First-principles data

Calculations on polar orthorhombic (Pca21) Hf0.5Zr0.5O2 with Ca on 3.12% of the cation sites and compensating vacancies on 1.56% of the O sites ((111) film, +1% biaxial strain, Zr16Hf15CaO63 SQS cell, homogeneous polarization switching via the tetragonal phase) with LDA (remark: the same calculation in r2SCAN+rVV10 missed its lab check; real films switch at far lower fields) yield an intrinsic coercive field from the path's steepest slope (forward) of 9.3 MV/cm and an intrinsic coercive field from the path's steepest slope (backward) of 7.2 MV/cm. With transition-state theory on r²SCAN+rVV10, we obtain for the reaction [C5H9O2]* + MoCl5 → Cl* + [C5H9O2]MoCl4* at a full inhibitor layer of pivalic acid (bound by tBuCOOH → C5H9O2* + ½ H2; 3.9 per nm²), less one molecule per cell, on clean TiN(100) (A = 1.78 nm², P = 10 Pa) (remark: not checked against measurements; each molecule is taken to wait as the bound ion; from a constrained structure, not a true saddle; the adsorbed precursor is ionized, so this holds only at about one per cell; the final products' energy is unknown; with estimated vibrations) a log10 of the net rate per site in s⁻¹, ignoring competing reactions (250 °C) of -12.7, a log10 of the net rate per site in s⁻¹, ignoring competing reactions (400 °C) of -8.2 and a log10 of the net rate per site in s⁻¹, ignoring competing reactions (550 °C) of -7.0. Calculations on the elementary step CHC* + * → CH* + C* on Cu(111) with harmonic transition-state theory on optB88-vdW//rev-vdW-DF2 (remark: the same calculation in rev-vdW-DF2 missed its lab check on barriers; the saddle has no imaginary mode on a rigid slab) yield a log10 of the forward rate constant in s⁻¹ (200 °C) of -16.8, a log10 of the forward rate constant in s⁻¹ (300 °C) of -11.7, a log10 of the forward rate constant in s⁻¹ (400 °C) of -8.1 and a log10 of the backward rate constant in s⁻¹ (300 °C, per site at unit coverages) of 10.1. With r²SCAN+rVV10, we obtain for the reaction HfCp(NMe2)3 → Hf(C5H5)(NMe2)2* + NMe2* (HfCp(NMe2)3 = (cyclopentadienyl)tris(dimethylamido)hafnium) at a full inhibitor layer of butanethiol (bound by BuSH → C4H9* + S* + ½ H2; 2.7 per nm²) on clean W(110) surface (1.48 nm² supercell) (remark: not checked against measurements; the inhibitors move aside, over an unknown barrier) a reaction energy (from the separated reactants to the adsorbed products) of 0.54 eV. With r²SCAN on r²SCAN+rVV10 geometries, we obtain for phosphorus-doped 2H-MoS2 (P63/mmc) at a doping level of 7.7×10²⁰ atoms/cm³ (2.08% S-site substitution) (neutral dopants periodically arranged in the layered bulk, cell fixed to the undoped r2SCAN+rVV10 one, spin-orbit interaction omitted) (remark: not checked against measurements) an energy of the conduction valley at K relative to the band edge (undoped host) of 0.064 eV and a change on doping in the energy of the conduction valley at K relative to the band edge of 0.004 eV. Calculations on the Σ13 (001) twist grain boundary in fcc Ir with GGA-PBEsol (remark: not checked against measurements) yield a work of separation of 5.12 J/m². With harmonic transition-state theory on rev-vdW-DF2, we obtain for the reaction Al(CH3CH(CH2)CH3)Cl* → Al(CH3CH(CH2)CH3)* + Cl* on Al-terminated θ-CuAl2(001) (remark: this method missed its lab check on barriers) a log10 of the forward rate constant in s⁻¹ (200 °C) of 8.5, a log10 of the forward rate constant in s⁻¹ (300 °C) of 9.3, a log10 of the forward rate constant in s⁻¹ (400 °C) of 9.8 and a log10 of the backward rate constant in s⁻¹ (300 °C, per site at unit coverages) of 10.9. Calculations on the reaction PO2I(g) + e⁻ → PO2⁻(g) + I(g) with r²SCAN-D4//ωB97X-D3(BJ) (remark: not checked against measurements) yield a thermochemical threshold energy at 0 K of -0.92 eV. With LDA on r²SCAN+rVV10 geometries, we obtain for a freestanding (100)-oriented film of rocksalt MgO (Fm-3m, 8 cation layers thick) ((2×2) surface cell of 35 Å², 1 H2O adsorbed per side) (remark: not checked against measurements) an energy relative to the bulk rock salt (Fm-3m) phase and free H2O at 0 K of 111.3 meV per cation. With HSE06+rVV10 on r²SCAN+rVV10 geometries, we obtain for one Ir atom on a freestanding ML h-BN membrane with a single B-site vacancy (V_B) (remark: not checked against measurements; leaving the opening costs more) a barrier to pass through the sheet from where it lands of 2.30 eV. Calculations on LaIrAs [#109] (crystal structure from r2SCAN) with HSE06 + Boltzmann transport with a constant mean free path (remark: the same calculation in r2SCAN missed its lab check) yield an apparent carrier density from the size of the mean Hall coefficient at 295 K of 2.27 ×10²² cm⁻³ and a Hall mobility at 295 K per nm of mean free path of 1.25 cm²/(V s). Calculations on a Ga atom (bonded to 4 O; 3.92 Å from the defect) at interstitial H (charge +1; as a hydroxyl; nearest metals Ga at 2.4 Å, Ga at 2.5 Å, In at 2.7 Å, Ga at 2.8 Å and In at 3.5 Å) in low-density a-InGaZnO4 (ρ = 5.53 g/cm³) with LAK on r²SCAN geometries (remark: such values missed their lab check; a learned potential made the glass) yield a quadrupole coupling C_Q of ⁷¹Ga of -21.2 MHz. With r²SCAN+rVV10, we obtain for the band of the bend of GeH bonded to Ge and two Si (2 modes per cell) at the reacting site after the step GeH4(g) → GeH3* + H* (at the two atoms of one dimer (bare Ge and bare Ge)) on otherwise H-covered Si(001)-2×1 (2.4 nm² cell) (remark: the product may have lower forms) a harmonic wavenumber (intensity-weighted mean) of 573 cm-1 and a harmonic wavenumber with D in place of H of 409 cm-1. With transition-state theory on optB88-vdW//r²SCAN+rVV10, we obtain for the reaction O-H* + Ru(chd)(CO)3 → O-Ru(CO)3(chd·H)* (Ru(chd)(CO)3 = tricarbonyl(1,3-cyclohexadiene)ruthenium) at a full inhibitor layer of trimethoxy(propyl)silane (bound by Si(nPr)(OMe)3 + H* → SiC5H13O2* + CH4O; 2.8 per nm²) on a-SiO2 slab with 4.1 surface OH per nm² (A = 1.45 nm², P = 10 Pa) (remark: not checked against measurements; from a constrained structure, not a true saddle; one patch of a glass that a learned potential made; the slab has a lower form; with estimated vibrations) a log10 of the rate constant of the reaction from the adsorbed state in s⁻¹ (250 °C) of -43.9. With rev-vdW-DF2, we obtain for an ordered monolayer of the carboxylic acid C11H5F17O2 (R-COOH → RCOO* + ½ H2, R = 1H,1H,2H,2H-perfluorodecyl) on bare Ru(0001) surface (2.65 molecules/nm², 1 per cell) (remark: this kind of calculation missed its lab check) a monolayer thickness (from the uncoated surface's top atom to the molecules', not counting H) of 12.2 Å. Calculations on interstitial Mo in amorphous Hf41Si11N48 (optimized from starting points in the largest free-volume pockets, avg. over sites) with r²SCAN (remark: a learned potential made the glass) yield a Bader charge of Mo (at rest) of 0.36 e, a Bader volume of Mo (at rest) of 17.9 Å³, a magnetic moment of Mo (at rest) of 0.0 μB and a distance from Mo to its nearest atom (at rest) of 2.16 Å. With optB88-vdW//rev-vdW-DF2, we obtain for the dissociation of adsorbed MoOBr4 into adsorbed MoBr4 and O on Mo(111) (remark: the same calculation in rev-vdW-DF2 missed its lab check; only an estimate, as no saddle converged; a reactant or product has no intact minimum) an energy of the transition state relative to the gas-phase reactant of -7.02 eV. Calculations on the gas-phase dissociative electron attachment e⁻ + TiCpMe → TiCp + CH3⁻ with CCSD(T)//ωB97X-D3(BJ) (remark: not checked against measurements; a ground state's spin is unsure) yield a thermochemical threshold energy at 0 K of 3.00 eV. With DD-PBE0 + transition-state theory with r²SCAN prefactors, we obtain for interstitial H in amorphous Ga-Zn oxide (Ga:Zn = 2:1) (168-atom sample no. 8) (remark: a learned potential made the glass; the activation energy is too high, to judge by measurements) a log10 of the defect's diffusivity in cm²/s (charge +1, at 100 °C) of -18.5, a log10 of the defect's diffusivity in cm²/s (charge +1, at 200 °C) of -15.0, a log10 of the defect's diffusivity in cm²/s (charge +1, at 300 °C) of -12.7 and a log10 of the defect's diffusivity in cm²/s (charge +1, at 400 °C) of -11.1. Calculations on hydroxylated monoclinic HfO2(-111) (2.3 terminal OH and 2.3 bridging OH per nm²) with adsorbed Br2 (associative (non-dissociative) adsorption at 0.76 nm⁻²) with rev-vdW-DF2//r²SCAN+rVV10 (remark: not checked against measurements) yield an adsorption energy (negative if bound) of -0.83 eV. Calculations on a pair of neutral Kr and Rh atoms in vacuum (lowest state identified, spin-unrestricted SCF) with scalar-relativistic r²SCAN yield an expectation value of S² (2.2 Å apart) of 0.77, an expectation value of S² (2.4 Å apart) of 0.92, an expectation value of S² (2.6 Å apart) of 3.75, an expectation value of S² (2.8 Å apart) of 3.75 and an expectation value of S² (3 Å apart) of 3.75. Calculations on gaseous SiH(OMe)2⁺ (singlet, cation of: hydridodimethoxosilicon) with ωB97X-D3(BJ) yield a zero-point energy of 2.586 eV. With r²SCAN-D4//ωB97X-D3(BJ), we obtain for the product complex of the gas-phase reaction Al(CH3CH(CH3)O)(CH3)2 + SiF(OH)(OSiH3)2 → Al(OSiF(OSiH3)2)(CH3)2 + CH3CH(CH3)OH (singlet; second reactant: a molecular model of a silanol beside a fluoride; surface modeled: silica) (remark: not checked against measurements) an enthalpy at 298 K relative to the separated reactants of -150.1 kJ/mol. Calculations on a surface Al atom (bonded to 5 O, and to N of the adsorbate; 1.9 Å below the adsorbate-free surface's top heavy atom) beside intact adsorbed NH3 on amorphous Al2O3 surface with OH at an areal density of 7.2 nm⁻² (at a coverage of 0.90/nm²) with HSE06 ΔSCF on r²SCAN+rVV10 geometries (remark: one small patch, and a learned potential made the glass; the surface is metastable, as it has a lower form; its calibration, in a metal, may not carry over) yield a core-level Al 2p3/2 binding energy (from the vacuum level of the adsorbate-free surface, calibrated to one measured line) of 79.81 eV. With DD-PBE0 on HSE06 geometries, we obtain for Mn_In in cubic In2O3 (defect charge +1, S = 3/2, In position (6 × O, d_avg = 2.18 Å), ~S6 point symmetry) a net spin on all the In atoms of 0.04 electrons, a net spin on all the Mn atoms of 3.11 electrons and a net spin on all the O atoms of -0.16 electrons. With GGA-PBEsol, we obtain for V_Ti-Sn_Ti in C54-TiSi2 (in the energetically most favorable arrangement on its migration route) (remark: a rival form or path lies close; not checked against measurements) a lowest principal value of the elastic dipole (positive if it expands the crystal) of 0.9 eV, a middle principal value of the elastic dipole (positive if it expands the crystal) of 8.1 eV and a highest principal value of the elastic dipole (positive if it expands the crystal) of 13.5 eV. Calculations on a Zn atom (neighbours O at 1.92, 1.94, 2.03 and 2.14 Å; H at 1.83 Å; nearest metal Zn at 2.79 Å; 1.83 Å from the defect) at interstitial H (charge 0; as H on metal; nearest metals Zn at 1.7 Å, Zn at 1.8 Å, Zn at 1.9 Å, Zn at 2.8 Å and Zn at 3.5 Å) in amorphous Ga-Zn mixed oxide with a molar Ga-to-Zn ratio of 1:2 with r²SCAN (remark: a learned potential made the glass; the structure isn't a minimum in HSE06; the isotropic part lacks core polarization; this form is never the stable one in HSE06) yield an isotropic ⁶⁷Zn hyperfine coupling of -7.7 MHz, a principal ⁶⁷Zn hyperfine value (smallest in size) of 0.8 MHz, a principal ⁶⁷Zn hyperfine value (middle in size) of -8.7 MHz and a principal ⁶⁷Zn hyperfine value (largest in size) of -15.3 MHz. With HSE06 on r²SCAN+rVV10 geometries, we obtain for charge-compensated Y/Sc co-doped polar orthorhombic Hf0.5Zr0.5O2 (Pca2_1) with Y on 6.25% and Sc on 6.25% of cation sites and vacancies on 3.12% of O sites (zero external stress, single Hf14Zr14Y2Sc2O62 SQS cell, concerted ferroelectric switching via tetragonal geometry) (remark: not checked against measurements; the polar phase is strongly distorted; probably an upper bound) a switching barrier of 23.1 meV per formula unit. With PBE0-D3(BJ)/SMD//B3LYP-D4, we obtain for the oxidation of the In–As bond in In(OH)2(H2O)-AsH2 (a cluster model of InAs) by aqueous H2O2 in the presence of H3O⁺ (+3 explicit H2O, [preassociated etchant] = 1 M, stepwise oxidation) (remark: this method missed its lab check; B3LYP-D4 and ωB97M-V disagree, so the saddle may be misplaced; the metal has fewer neighbors than in many solids, so may react far more easily than its film; the metal may hold too few waters; ωB97M-V's barriers on metals are below measured ones) a Gibbs energy barrier at 25 °C (largest rise from the reactants or any minimum reached first, even off the path) of 100.5 kJ/mol and a log10 of the Eyring rate per bond in s⁻¹ (25 °C, 1 mol/L of preassociated etchant) of -4.8. With HSE06+rVV10 on r²SCAN+rVV10 geometries, we obtain for individual Sb atom on a free-standing 1H-WS2 membrane with a defect cut from its upper face by removing one W and three S atoms bonded to it (remark: not checked against measurements; leaving the opening costs more) a barrier to pass through the sheet from where it lands (from above) of 1.45 eV and a barrier to pass through the sheet from where it lands (from below) of 1.30 eV. Calculations on one H2 molecule in ZrO2 with an amorphous structure (lowest-energy interstitial site of one cell, centre 2.45 Å from the nearest pristine host atom, shortest contact with the host H···O 2.38 Å) with rev-vdW-DF2 on r²SCAN+rVV10 geometries (remark: not checked against measurements; a learned potential made the glass; for the intact gas, which may also react with the glass) yield a solution energy (from the free gas, negative if bound) of 0.15 eV. Calculations on a Zn atom (bonded to 4 O; to 5 O without the defect; 2.57 Å from the defect) at an O vacancy holding one H (charge -1; as H on metal; the missing O was bonded to 1 Ga and 2 Zn; nearest metals Zn at 1.6 Å, Ga at 1.6 Å, Zn at 2.2 Å, Zn at 2.6 Å and In at 3.3 Å) in a-In–Ga–Zn–O with cation ratio In:Ga:Zn = 2:1:1 with r²SCAN (remark: not checked against measurements; a learned potential made the glass; the structure isn't a minimum in HSE06; it may ionize in a larger cell; metals trap two of the electrons, and in HSE06 such forms are almost never as stable as charge +1; without the cell's charged background, about 0.2 eV higher per unit of positive charge; with the core hole its sign may differ) yield an initial-state Zn 1s binding-energy shift (relative to its element's mean in the defect-free film) of 0.18 eV and an initial-state Zn 1s binding-energy shift (relative to the same atom without the defect) of 0.15 eV.